r2SCAN+rVV10 predicts that the reaction N-H* + Ru(EtCp)2 → N-Ru(EtCp)* + EtCpH (Ru(EtCp)2 = bis(ethylcyclopentadienyl)ruthenium) at a full inhibitor layer of pivalic acid (bound by tBuCOOH + NH2* → C5H9O2* + NH3; 3.4 per nm²) on amorphous Si3N4 with 4.3 NH2 and 4.3 NH per 100 Å² of surface (A = 1.16 nm² per cell) (remark: not checked against measurements; a structure isn't fully relaxed; from a constrained structure, not a true saddle; its edge-sharing tetrahedra may be unusually reactive; one patch of a glass that a learned potential made; the slab has a lower form) has an ETS relative to the separated reactants of 9.22 eV, an activation energy Ea referenced to the adsorbed state of 9.86 eV and a transition-state energy difference between the inhibited and uninhibited surfaces (inhibited − uninhibited, each at its best site) of 7.61 eV.